First-principles data

HSE06@PBE run on monoclinic CdBe₃O₄ (Pm) finished: calculated largest gap near EF = 3.395 eV, calculated energy gap between occupied and unoccupied states = 3.395 eV
r2SCAN+D3(BJ) run on monoclinic ZrSSe (C2/m), atomically thin sheet, layer count 2 finished: CBM depth below vacuum = 5.30 eV
revPBE run on tetragonal AlRu₂Ta (P4/mmm), ruthenium-site iridium, substitution level 1/16 (remark: doubtful: it includes the strain energy of another functional's geometry) finished: energy of substitution = 0.01 eV
DFT (PBEsol) run on rhombohedral Al₂CTe(112̄0) (R3m), 10.8 Å thick film finished: mean nearest-neighbour (NN) spacing = 2.105 Å, geometric slab thickness excluding atomic radii = 10.37 Å, shortest interatomic distance d_min = 1.856 Å
WC run on Mg5Se2Te3 (C2/m), Hg substituting for Mg (site 3 of 3), 1 in 15 (remark: doubtful: it includes the strain energy of another functional's geometry) finished: energy of substitution = 2.07 eV
DFT (PBE) run on Si3GeO8 (C2), Al substituting for Si (site 1 of 2), 1 in 12 finished: net spin magnetic moment per cell = 1 Bohr magnetons, maximum site-projected spin moment = 0.187 Bohr magnetons
DFT (PBE) run on monoclinic iron phosphorus trisulfide (FePS₃) (C2/m), atomically thin sheet, layer count 2 finished: calculated bandgap energy = 0.00 eV
DFT (PBEsol) run on ordered Hf₀.₇₅Ti₀.₂₅Se₂, atomically thin sheet finished: WF = 5.28 eV
DFT (PBEsol) run on HfSnS2Se2, neutral Hf vacancy in a sheet, 36-atom cell, from the pure elements finished: E_form = 5.74 eV
PBEsol+U run on rhombohedral SnTiCa₂O₆ (R3) finished: volume per atom = 12.9 Å3/atom
PET-OMat-S (machine-learned potential) run on CoNiB2 (Pmn21) finished: softest optical mode frequency at q = 0 (negative if unstable) = 186.4 1/cm
DFT (PBE) run on HfNb2CN2 (P-3m1), neutral Hf vacancy, 24-atom cell finished: density of electronic states g(E) within roughly 0.4 eV on either side of the Fermi level = 0.289 states/eV per atom
r2SCAN meta-GGA run on monoclinic Ni₃PdSi₄ (P2₁/m) finished: density of electronic states g(E) within roughly 0.4 eV on either side of the Fermi level = 0.287 states/eV per atom
PBEsol+U run on cubic ReCrO₄ (P4̄3m), oxygen-site nitrogen, 12.5% N doping finished: net spin magnetic moment per cell = 9 Bohr magnetons, maximum site-projected spin moment = 3.380 Bohr magnetons
PBE+D3(BJ) run on MoSTe (P3m1) finished: cell parameter a = 3.314 Å, c = 25.64 Å, density ρ = 6.962 g/cm³, mean nearest-neighbour (NN) spacing = 2.513 Å, mean spacing of neighbouring layers = 6.410 Å
DFT (PBEsol) run on Ge7C (C2/m), neutral C interstitial, 32-atom cell, C-rich finished: E_form = 2.78 eV